DFT results

Q: What does r2SCAN+rVV10 with HSE06 band edges give for rock-salt KF(100) grown on orthorhombic BaSiN2(010)?
A: The valence-band offset (KF minus BaSiN2) is -5.40 eV and the conduction-band offset (KF minus BaSiN2) is -1.14 eV.

Task: estimate the r2SCAN+rVV10 with HSE06 band edges result for tetragonal AlInP2(100) [zincblende (110)] grown on SnSe(100) (Pnma).
Answer: valence-band offset (AlInP2 minus SnSe) -0.719 eV and conduction-band offset (AlInP2 minus SnSe) 0.485 eV

Task: estimate the r2SCAN+rVV10 with HSE06 band edges result for tetragonal Bi2O2Se(103) grown on cubic ZnS(110).
Answer: valence-band offset (Bi2O2Se minus ZnS) 0.611 eV and conduction-band offset (Bi2O2Se minus ZnS) -1.84 eV

Task: estimate the r2SCAN+rVV10 with HSE06 band edges result for orthorhombic Sr2Ge(010) grown on SnSe(100) (Pnma).
Answer: valence-band offset (Sr2Ge minus SnSe) 0.522 eV and conduction-band offset (Sr2Ge minus SnSe) 0.323 eV

Task: estimate the r2SCAN+rVV10 with HSE06 band edges result for R-3m CdCN2(11-20) on P21/c XeF4(10-2).
Answer: valence-band offset (CdCN2 minus XeF4) 2.50 eV and conduction-band offset (CdCN2 minus XeF4) 1.45 eV

Q: What does r2SCAN+rVV10 with HSE06 band edges give for cubic SrF2(110) grown on cubic ZnGa2O4(110)?
A: The valence-band offset (SrF2 minus ZnGa2O4) is -1.64 eV and the conduction-band offset (SrF2 minus ZnGa2O4) is 3.01 eV.

Q: What does r2SCAN+rVV10 with HSE06 band edges give for tetragonal InGaAs2(100) [zincblende (110)] grown on rhombohedral CdCN2(01-12)?
A: The valence-band offset (InGaAs2 minus CdCN2) is 1.50 eV and the conduction-band offset (InGaAs2 minus CdCN2) is -1.54 eV.

Task: estimate the r2SCAN+rVV10 with HSE06 band edges result for F-43m AlP(110) on F-43m BAs(110).
Answer: valence-band offset (AlP minus BAs) -1.10 eV and conduction-band offset (AlP minus BAs) -0.591 eV

Task: estimate the r2SCAN+rVV10 with HSE06 band edges result for P63/mmc GaS(0001) on F-43m BeSe(111)A.
Answer: valence-band offset (GaS minus BeSe) -1.36 eV and conduction-band offset (GaS minus BeSe) -2.42 eV

Task: estimate the r2SCAN+rVV10 with HSE06 band edges result for R-3m RbLaO2(10-14) on P63mc MgTe(11-20).
Answer: valence-band offset (RbLaO2 minus MgTe) -1.30 eV and conduction-band offset (RbLaO2 minus MgTe) 0.329 eV

Task: estimate the r2SCAN+rVV10 with HSE06 band edges result for cubic La2O3(110) grown on trigonal Si3N4(10-10).
Answer: valence-band offset (La2O3 minus Si3N4) -1.38 eV and conduction-band offset (La2O3 minus Si3N4) -2.62 eV

Task: estimate the r2SCAN+rVV10 with HSE06 band edges result for tetragonal Ba3In2O6(001) grown on rhombohedral Sb2Te2Se(0001).
Answer: valence-band offset (Ba3In2O6 minus Sb2Te2Se) -1.06 eV and conduction-band offset (Ba3In2O6 minus Sb2Te2Se) 0.854 eV